{"formula": "LaSc3O6", "sg": "Ia-3", "case": "temperature: 300", "xc": "Boltzmann equation in PET-MAD, on a structure that the potential relaxed and DFT didn't", "MLIP-BTE fraction of phonon thermal conductivity arising from intermode tunneling at 300 K [%]": 54.93, "Γ_4ph/Γ_total of heat-carrying modes (300 K, BTE, ML potential) [%]": 6.1, "thermal-conductivity-weighted median phonon mean free path at 300 K from the BTE with a machine-learning interatomic potential [nm]": 2.7, "κ_lat (a axis, 300 K, MLIP-BTE) [W/(m K)]": 1.50, "κph,b (300 K, MLIP + BTE) [W/(m K)]": 1.50, "MLIP-based BTE lattice thermal conductivity along c at 300 K [W/(m K)]": 1.50}
{"formula": "yttrium oxide fluoride", "sg": "I-4, tetragonal", "case": "temperature: 300", "xc": "Boltzmann equation in PET-MAD, on a structure that the potential relaxed and DFT didn't", "MLIP-BTE fraction of phonon thermal conductivity arising from intermode tunneling at 300 K [%]": 59.35, "Γ_4ph/Γ_total of heat-carrying modes (300 K, BTE, ML potential) [%]": 13.7, "thermal-conductivity-weighted median phonon mean free path at 300 K from the BTE with a machine-learning interatomic potential [nm]": 13.0, "κ_lat (a axis, 300 K, MLIP-BTE) [W/(m K)]": 1.77, "κph,b (300 K, MLIP + BTE) [W/(m K)]": 1.77, "MLIP-based BTE lattice thermal conductivity along c at 300 K [W/(m K)]": 1.29}
{"formula": "ZnTeO4", "sg": "Cmmm, orthorhombic", "case": "temperature: 300", "xc": "Boltzmann equation in PET-MAD, on a structure that the potential relaxed and DFT didn't", "MLIP-BTE fraction of phonon thermal conductivity arising from intermode tunneling at 300 K [%]": 1.77, "Γ_4ph/Γ_total of heat-carrying modes (300 K, BTE, ML potential) [%]": 14.1, "thermal-conductivity-weighted median phonon mean free path at 300 K from the BTE with a machine-learning interatomic potential [nm]": 53.6, "κ_lat (a axis, 300 K, MLIP-BTE) [W/(m K)]": 5.27, "κph,b (300 K, MLIP + BTE) [W/(m K)]": 15.55, "MLIP-based BTE lattice thermal conductivity along c at 300 K [W/(m K)]": 26.09}
{"formula": "ScSbO4", "sg": "I41md, tetragonal", "case": "temperature: 300", "xc": "Boltzmann equation in PET-MAD, on a structure that the potential relaxed and DFT didn't", "MLIP-BTE fraction of phonon thermal conductivity arising from intermode tunneling at 300 K [%]": 2.06, "Γ_4ph/Γ_total of heat-carrying modes (300 K, BTE, ML potential) [%]": 3.8, "thermal-conductivity-weighted median phonon mean free path at 300 K from the BTE with a machine-learning interatomic potential [nm]": 64.3, "κ_lat (a axis, 300 K, MLIP-BTE) [W/(m K)]": 17.44, "κph,b (300 K, MLIP + BTE) [W/(m K)]": 17.44, "MLIP-based BTE lattice thermal conductivity along c at 300 K [W/(m K)]": 24.22}
{"formula": "NaCoGe2O6", "sg": "Cm", "case": "temperature: 300", "xc": "Boltzmann equation in PET-MAD, on a structure that the potential relaxed and DFT didn't", "MLIP-BTE fraction of phonon thermal conductivity arising from intermode tunneling at 300 K [%]": 2.59, "Γ_4ph/Γ_total of heat-carrying modes (300 K, BTE, ML potential) [%]": 7.8, "thermal-conductivity-weighted median phonon mean free path at 300 K from the BTE with a machine-learning interatomic potential [nm]": 38.2, "κ_lat (a axis, 300 K, MLIP-BTE) [W/(m K)]": 20.52, "κph,b (300 K, MLIP + BTE) [W/(m K)]": 20.62, "MLIP-based BTE lattice thermal conductivity along c at 300 K [W/(m K)]": 3.32}
{"formula": "magnesium titanium trioxide", "sg": "R-3, rhombohedral", "case": "temperature: 300", "xc": "Boltzmann equation in PET-MAD, on a structure that the potential relaxed and DFT didn't", "MLIP-BTE fraction of phonon thermal conductivity arising from intermode tunneling at 300 K [%]": 5.20, "Γ_4ph/Γ_total of heat-carrying modes (300 K, BTE, ML potential) [%]": 4.8, "thermal-conductivity-weighted median phonon mean free path at 300 K from the BTE with a machine-learning interatomic potential [nm]": 38.9, "κ_lat (a axis, 300 K, MLIP-BTE) [W/(m K)]": 12.40, "κph,b (300 K, MLIP + BTE) [W/(m K)]": 12.40, "MLIP-based BTE lattice thermal conductivity along c at 300 K [W/(m K)]": 12.49, "experiment": "thermal conductivity = 7.53 W/(m K) (commercial dielectric ceramic grade), thermal conductivity = 6.7 W/(m K) (ceramic, 298 K, 1.7% porosity)"}
{"formula": "CuHg2GaSe4", "sg": "I-42m, tetragonal", "case": "temperature: 300", "xc": "Boltzmann equation in PET-MAD, on a structure that the potential relaxed and DFT didn't", "MLIP-BTE fraction of phonon thermal conductivity arising from intermode tunneling at 300 K [%]": 13.47, "Γ_4ph/Γ_total of heat-carrying modes (300 K, BTE, ML potential) [%]": 32.5, "thermal-conductivity-weighted median phonon mean free path at 300 K from the BTE with a machine-learning interatomic potential [nm]": 6.2, "κ_lat (a axis, 300 K, MLIP-BTE) [W/(m K)]": 1.00, "κph,b (300 K, MLIP + BTE) [W/(m K)]": 1.00, "MLIP-based BTE lattice thermal conductivity along c at 300 K [W/(m K)]": 0.66}
{"formula": "dicalcium germanide", "sg": "Fm-3m, cubic", "case": "temperature: 300", "xc": "Boltzmann equation in PET-MAD, on a structure that the potential relaxed and DFT didn't", "MLIP-BTE fraction of phonon thermal conductivity arising from intermode tunneling at 300 K [%]": 4.95, "Γ_4ph/Γ_total of heat-carrying modes (300 K, BTE, ML potential) [%]": 11.3, "thermal-conductivity-weighted median phonon mean free path at 300 K from the BTE with a machine-learning interatomic potential [nm]": 11.5, "κ_lat (a axis, 300 K, MLIP-BTE) [W/(m K)]": 5.61, "κph,b (300 K, MLIP + BTE) [W/(m K)]": 5.61, "MLIP-based BTE lattice thermal conductivity along c at 300 K [W/(m K)]": 5.61}
{"formula": "Ga3Al5O12", "sg": "P1, triclinic", "case": "temperature: 300", "xc": "Boltzmann equation in PET-MAD, on a structure that the potential relaxed and DFT didn't", "MLIP-BTE fraction of phonon thermal conductivity arising from intermode tunneling at 300 K [%]": 2.86, "Γ_4ph/Γ_total of heat-carrying modes (300 K, BTE, ML potential) [%]": 2.9, "thermal-conductivity-weighted median phonon mean free path at 300 K from the BTE with a machine-learning interatomic potential [nm]": 80.7, "κ_lat (a axis, 300 K, MLIP-BTE) [W/(m K)]": 15.83, "κph,b (300 K, MLIP + BTE) [W/(m K)]": 21.08, "MLIP-based BTE lattice thermal conductivity along c at 300 K [W/(m K)]": 17.15}
{"formula": "YScO3", "sg": "R-3", "case": "temperature: 300, grain: 20", "xc": "Boltzmann equation in PET-MAD, on a structure that the potential relaxed and DFT didn't", "MLIP-BTE fraction of phonon thermal conductivity arising from intermode tunneling at 300 K [%]": 4.52, "Γ_4ph/Γ_total of heat-carrying modes (300 K, BTE, ML potential) [%]": 3.3, "thermal-conductivity-weighted median phonon mean free path at 300 K from the BTE with a machine-learning interatomic potential [nm]": 66.1, "κ_lat (a axis, 300 K, MLIP-BTE) [W/(m K)]": 9.68, "κph,b (300 K, MLIP + BTE) [W/(m K)]": 9.68, "MLIP-based BTE lattice thermal conductivity along c at 300 K [W/(m K)]": 9.80, "experiment": "YScO3 (cubic sesquioxide, Ia-3): thermal conductivity = 4.1 W/(m K) (single crystal, undoped)"}
{"formula": "Ag4Ni2TeO7", "sg": "C2, monoclinic", "case": "temperature: 300", "xc": "Boltzmann equation in PET-OMat, on a structure that the potential relaxed and DFT didn't", "MLIP-BTE fraction of phonon thermal conductivity arising from intermode tunneling at 300 K [%]": 18.33, "Γ_4ph/Γ_total of heat-carrying modes (300 K, BTE, ML potential) [%]": 10.5, "thermal-conductivity-weighted median phonon mean free path at 300 K from the BTE with a machine-learning interatomic potential [nm]": 4.0, "κ_lat (a axis, 300 K, MLIP-BTE) [W/(m K)]": 2.12, "κph,b (300 K, MLIP + BTE) [W/(m K)]": 2.20, "MLIP-based BTE lattice thermal conductivity along c at 300 K [W/(m K)]": 0.60}
{"formula": "HfTe2O6", "sg": "P21/c", "case": "temperature: 300", "xc": "Boltzmann equation in PET-MAD, on a structure that the potential relaxed and DFT didn't", "MLIP-BTE fraction of phonon thermal conductivity arising from intermode tunneling at 300 K [%]": 24.00, "Γ_4ph/Γ_total of heat-carrying modes (300 K, BTE, ML potential) [%]": 19.0, "thermal-conductivity-weighted median phonon mean free path at 300 K from the BTE with a machine-learning interatomic potential [nm]": 5.5, "κ_lat (a axis, 300 K, MLIP-BTE) [W/(m K)]": 1.30, "κph,b (300 K, MLIP + BTE) [W/(m K)]": 1.32, "MLIP-based BTE lattice thermal conductivity along c at 300 K [W/(m K)]": 0.89}